Calculated properties

a periodic (110) heterostructure of rutile-structured TiO<sub>2</sub> and SnO<sub>2</sub> (3 and 1 cation planes in turn, stress-free, space group P1, the ideal rutile cell's axes a ≤ b, single domain at 0 K and fixed strain) was studied in PBEsol (remark: the same calculation in r2SCAN+rVV10 missed its lab check; the rutile cell can't hold a distortion that may lower it; the cell is polar, so this may be a frozen ferroelectric's response; undoped rutile TiO2 comes out much too soft), where its lowest principal static dielectric constant equals 32.6, its middle eigenvalue of ε<sub>static</sub> equals 47.7 and its ε<sub>static</sub> (largest eigenvalue) equals 336.

Within r2SCAN+rVV10 with PBEsol's Born charges and ε∞, perovskite-type SrTiO<sub>3</sub> co-doped on the Ti sublattice with 1 Sc and 1 Nb per 4 formula units (minimum-energy configuration among those sampled, fully optimized, P1 symmetry, a ≤ b ≤ c in pseudocubic notation, monodomain, clamped-cell response at 0 K) (remark: this method missed its lab check; a very soft mode makes the permittivity uncertain along one axis; functionals disagree on how polar it is; the cell is polar, so this may be a frozen ferroelectric's response; omits the quantum motion that keeps real SrTiO3 non-polar) is found to have a lowest principal static dielectric constant of 85.3, a middle eigenvalue of ε<sub>static</sub> of 130 and an ε<sub>static</sub> (largest eigenvalue) of 166.

anatase TiO2 with 2 Dy for Ti and 1 O vacancy in 12 formula units (lowest arrangement found, stress-free, space group P1, the ideal anatase cell's axes a ≤ b, single domain at 0 K and fixed strain) was studied in LDA (remark: the same calculation in r2SCAN+rVV10 missed its lab check; the anatase cell is partly reconstructed), where its lowest principal static dielectric constant equals 22.4, its middle eigenvalue of ε<sub>static</sub> equals 24.4 and its ε<sub>static</sub> (largest eigenvalue) equals 31.9.

Within LDA, rutile TiO2 ((111) film at +2% biaxial strain, space group C2/c, the ideal rutile cell's axes a ≤ b, single domain at 0 K and fixed strain) (remark: the same calculation in r2SCAN+rVV10 missed its lab check; functionals give different space groups; undoped rutile TiO2 comes out much too soft) is found to have a lowest principal static dielectric constant of 161, a middle eigenvalue of ε<sub>static</sub> of 202 and an ε<sub>static</sub> (largest eigenvalue) of 930.

perovskite-type SrTiO<sub>3</sub> in which cerium replaces 1 of the titanium atoms in 8 formula units (stress-free, space group R3, pseudocubic axes a ≤ b ≤ c, single domain at 0 K and fixed strain) was studied in LDA (remark: the same calculation in r2SCAN+rVV10 missed its lab check; the cell is polar, so this may be a frozen ferroelectric's response; omits the quantum motion that keeps real SrTiO3 non-polar), where its lowest principal static dielectric constant equals 44.9, its middle eigenvalue of ε<sub>static</sub> equals 53.8 and its ε<sub>static</sub> (largest eigenvalue) equals 53.8.

Within PBEsol, a rutile TiO<sub>2</sub> supercell (8 formula units) containing 1 oxygen vacancy and 2 Lu substituting for Ti (lowest-energy ordering found, stress-free Imm2 structure, ideal rutile setting with a ≤ b, clamped single-domain response at 0 K) (remark: the same calculation in r2SCAN+rVV10 missed its lab check; undoped rutile TiO2 comes out much too soft) is found to have a lowest principal static dielectric constant of 14.7, a middle eigenvalue of ε<sub>static</sub> of 39.7 and an ε<sub>static</sub> (largest eigenvalue) of 49.4.

Within LDA, a rutile cell of 8 TiO<sub>2</sub> formula units in which 1 Al and 1 Ta occupy Ti sites (lowest-energy configuration found, relaxed at zero stress, space group Cm, ideal rutile axes a ≤ b, single domain, clamped, 0 K) (remark: the same calculation in r2SCAN+rVV10 missed its lab check; the cell is polar, so this may be a frozen ferroelectric's response; undoped rutile TiO2 comes out much too soft) is found to have a lowest principal static dielectric constant of 81.5, a middle eigenvalue of ε<sub>static</sub> of 92.2 and an ε<sub>static</sub> (largest eigenvalue) of 143.

a rutile TiO<sub>2</sub> supercell (8 formula units) containing 1 oxygen vacancy and 2 Al substituting for Ti (P1 configuration, lowest in energy of those found, (100) film with biaxial strain η = -2%, ideal rutile setting, single domain at T = 0 K and constant strain) was studied in r2SCAN+rVV10 with PBEsol's Born charges and ε∞ (remark: this method missed its lab check; undoped rutile TiO2 comes out much too soft), where its lowest principal static dielectric constant equals 26.3, its middle eigenvalue of ε<sub>static</sub> equals 33.4 and its ε<sub>static</sub> (largest eigenvalue) equals 54.1.

Within LDA, perovskite SrZrO3 ((001) film at +2% biaxial strain, space group Pnma, pseudocubic axes a ≤ b, single domain at 0 K and fixed strain) (remark: not checked against measurements) is found to have a lowest principal static dielectric constant of 30.7, a middle eigenvalue of ε<sub>static</sub> of 38.5 and an ε<sub>static</sub> (largest eigenvalue) of 49.8.

Within r2SCAN+rVV10 with PBEsol's Born charges and ε∞, a perovskite (SrTiO<sub>3</sub>)_8 cell with 1 O missing and Zn occupying 1 of the Ti positions (minimum-energy configuration among those sampled, fully optimized, P1 symmetry, a ≤ b ≤ c in pseudocubic notation, monodomain, clamped-cell response at 0 K) (remark: this method missed its lab check; a very soft mode makes the permittivity uncertain along one axis; functionals disagree over twofold along one direction; the cell is polar, so this may be a frozen ferroelectric's response; its symmetry isn't settled; omits the quantum motion that keeps real SrTiO3 non-polar) is found to have a lowest principal static dielectric constant of 181, a middle eigenvalue of ε<sub>static</sub> of 202 and an ε<sub>static</sub> (largest eigenvalue) of 830.

Within LDA, rutile TiO2 with 1 Al for Ti and 1 interstitial H in 8 formula units (lowest arrangement found, (101) film clamped to the lattice of SnO2, space group P1, the ideal rutile cell's axes, single domain at 0 K and fixed strain) (remark: the same calculation in r2SCAN+rVV10 missed its lab check; for one orientation of the dopants; the cell is polar, so this may be a frozen ferroelectric's response; undoped rutile TiO2 comes out much too soft) is found to have a lowest principal static dielectric constant of 40.7, a middle eigenvalue of ε<sub>static</sub> of 62.3 and an ε<sub>static</sub> (largest eigenvalue) of 139.

Within LDA, anatase TiO<sub>2</sub> co-doped with 1 W on Ti and 2 N on O sites per 8 formula units (energetically preferred among the configurations studied, no residual stress, space group No. 8 (Cm), a ≤ b (ideal anatase host axes), monodomain at 0 K with strain held fixed) (remark: the same calculation in r2SCAN+rVV10 missed its lab check) is found to have a lowest principal static dielectric constant of 26.4, a middle eigenvalue of ε<sub>static</sub> of 48.0 and an ε<sub>static</sub> (largest eigenvalue) of 55.1.

anatase TiO<sub>2</sub> co-doped with 2 Sc on Ti and 2 Cl on O sites per 8 formula units (lowest in energy of the arrangements tried, relaxed to σ<sub>ij</sub> = 0, P1 space group, ideal anatase frame with a ≤ b, one domain, fixed-strain response at 0 K) was studied in LDA (remark: the same calculation in r2SCAN+rVV10 missed its lab check), where its lowest principal static dielectric constant equals 10.7, its middle eigenvalue of ε<sub>static</sub> equals 31.9 and its ε<sub>static</sub> (largest eigenvalue) equals 33.8.

the perovskite compound DyAlO<sub>3</sub> (equilibrium Pnma lattice, pseudocubic a, b, c from shortest to longest, single domain under constant strain at 0 K) was studied in LDA, where its lowest principal static dielectric constant equals 15.2, its middle eigenvalue of ε<sub>static</sub> equals 15.3 and its ε<sub>static</sub> (largest eigenvalue) equals 16.9.

Within PBEsol, a periodic (110) heterostructure of rutile-structured TiO<sub>2</sub> and HfO<sub>2</sub> (3 and 1 cation planes in turn, stress-free, space group Pm, the ideal rutile cell's axes a ≤ b, single domain at 0 K and fixed strain) (remark: the same calculation in r2SCAN+rVV10 missed its lab check; the rutile cell can't hold a distortion that may lower it; the cell is polar, so this may be a frozen ferroelectric's response; undoped rutile TiO2 comes out much too soft) is found to have a lowest principal static dielectric constant of 25.9, a middle eigenvalue of ε<sub>static</sub> of 91.5 and an ε<sub>static</sub> (largest eigenvalue) of 198.

perovskite-type SrHfO<sub>3</sub> co-doped on the Hf sublattice with 1 Al and 1 Ta per 8 formula units (lowest arrangement found, stress-free, space group P-1, pseudocubic axes a ≤ b ≤ c, single domain at 0 K and fixed strain) was studied in PBEsol (remark: the same calculation in r2SCAN+rVV10 missed its lab check), where its lowest principal static dielectric constant equals 28.6, its middle eigenvalue of ε<sub>static</sub> equals 30.4 and its ε<sub>static</sub> (largest eigenvalue) equals 56.9.

Within LDA, anatase-phase TiO<sub>2</sub> in which 2 Sc and 1 W replace Ti atoms in a cell of 16 formula units (lowest-energy arrangement identified, zero stress, space group P-4m2, ideal anatase setting with a ≤ b, monodomain, clamped (constant-strain) response at 0 K) (remark: the same calculation in r2SCAN+rVV10 missed its lab check; functionals give different space groups) is found to have a lowest principal static dielectric constant of 23.0, a middle eigenvalue of ε<sub>static</sub> of 65.9 and an ε<sub>static</sub> (largest eigenvalue) of 65.9.

anatase TiO2 with 1 Y for Ti and 1 Ta for Ti in 16 formula units (lowest arrangement found, stress-free, space group P1, the ideal anatase cell's axes a ≤ b, single domain at 0 K and fixed strain) was studied in LDA (remark: the same calculation in r2SCAN+rVV10 missed its lab check; a very soft mode makes the permittivity uncertain along one axis; the cell is polar, so this may be a frozen ferroelectric's response), where its lowest principal static dielectric constant equals 25.0, its middle eigenvalue of ε<sub>static</sub> equals 50.1 and its ε<sub>static</sub> (largest eigenvalue) equals 109.

TiO<sub>2</sub>:Hf (rutile, 1 Hf_Ti in 8 f.u.) ((110) film with the in-plane lattice parameters of RuO<sub>2</sub>, Cm symmetry, ideal rutile axes ordered a ≤ b, one domain, cell shape and volume fixed, 0 K) was studied in r2SCAN+rVV10 with PBEsol's Born charges and ε∞ (remark: this method missed its lab check; functionals disagree on how polar it is; for one orientation of the dopants; the cell is polar, so this may be a frozen ferroelectric's response; its symmetry isn't settled; undoped rutile TiO2 comes out much too soft), where its lowest principal static dielectric constant equals 237, its middle eigenvalue of ε<sub>static</sub> equals 413 and its ε<sub>static</sub> (largest eigenvalue) equals 1710.

Within r2SCAN+rVV10 with PBEsol's Born charges and ε∞, a rutile TiO<sub>2</sub> supercell (24 formula units) containing 1 oxygen vacancy and 2 Y substituting for Ti (energetically most favorable arrangement found, no external stress, P1 space group, axes of the rutile parent cell with a ≤ b, single-domain fixed-cell response at 0 K) (remark: this method missed its lab check; the rutile cell can't hold a distortion that may lower it; a very soft mode makes the permittivity uncertain along one axis; the cell is polar, so this may be a frozen ferroelectric's response; undoped rutile TiO2 comes out much too soft) is found to have a lowest principal static dielectric constant of 66.8, a middle eigenvalue of ε<sub>static</sub> of 90.8 and an ε<sub>static</sub> (largest eigenvalue) of 300.

rutile TiO2 with 1 Mg for Ti and 1 W for Ti in 8 formula units (lowest arrangement found, stress-free, space group P1, the ideal rutile cell's axes a ≤ b, single domain at 0 K and fixed strain) was studied in PBEsol (remark: the same calculation in r2SCAN+rVV10 missed its lab check; the cell is polar, so this may be a frozen ferroelectric's response; undoped rutile TiO2 comes out much too soft), where its lowest principal static dielectric constant equals 79.8, its middle eigenvalue of ε<sub>static</sub> equals 92.8 and its ε<sub>static</sub> (largest eigenvalue) equals 121.

Al/V co-substituted anatase TiO<sub>2</sub> with 1 Al and 1 V on the Ti sublattice per 8 f.u. (lowest in energy of the arrangements tried, relaxed to σ<sub>ij</sub> = 0, P2 space group, ideal anatase frame with a ≤ b, one domain, fixed-strain response at 0 K) was studied in r2SCAN+rVV10 with PBEsol's Born charges and ε∞ (remark: this method missed its lab check; functionals disagree on whether it's polar; the cell is polar, so this may be a frozen ferroelectric's response), where its lowest principal static dielectric constant equals 30.7, its middle eigenvalue of ε<sub>static</sub> equals 54.8 and its ε<sub>static</sub> (largest eigenvalue) equals 81.3.

Within r2SCAN+rVV10 with PBEsol's Born charges and ε∞, rutile-phase TiO<sub>2</sub> doped substitutionally with 1 Nd in place of Ti and interstitially with 1 H per 8 formula units (energetically most favorable arrangement found, no external stress, P1 space group, axes of the rutile parent cell with a ≤ b, single-domain fixed-cell response at 0 K) (remark: this method missed its lab check; the rutile cell is partly reconstructed; the cell is polar, so this may be a frozen ferroelectric's response; undoped rutile TiO2 comes out much too soft) is found to have a lowest principal static dielectric constant of 21.8, a middle eigenvalue of ε<sub>static</sub> of 53.8 and an ε<sub>static</sub> (largest eigenvalue) of 66.1.

Within PBEsol, rutile TiO2 ((110) film strained 25% of the way to the lattice of WO2, space group Imma, the ideal rutile cell's axes a ≤ b, single domain at 0 K and fixed strain) (remark: the same calculation in r2SCAN+rVV10 missed its lab check; undoped rutile TiO2 comes out much too soft) is found to have a lowest principal static dielectric constant of 133, a middle eigenvalue of ε<sub>static</sub> of 170 and an ε<sub>static</sub> (largest eigenvalue) of 318.